Simulation summary

DD-RSH-CAM gives interstitial In in spinel ZnIn2O4 in Fd-3m (remark: further charges may be stable) an ε(+2/+3) − E_v of 3.94 eV, an E_c − ε(+2/+3) of 0.24 eV, an ε(+1/+2) − E_v of 4.07 eV, an E_c − ε(+1/+2) of 0.11 eV, an ε(0/+1) − E_v of 4.15 eV and a donor ionization energy (0/+1) of 0.03 eV.
r²SCAN predicts that the (100) surface of TlF3 in Pnma (ending in F over 2 F, Tl and F) has an outward relaxation of surface F atoms relative to the slab center of -0.56 Å.
HSE06 gives the (010) surface of BiVO4 in Pbcn (ending in 2 O over Bi, from the bulk band edges) a VBM depth below vacuum of 8.18 eV.
r²SCAN predicts that the (10-14) surface of NaLuS2 in R-3m (ending in S over NaLu) has an isotropic surface stress f (tensile positive) of 0.8 N/m.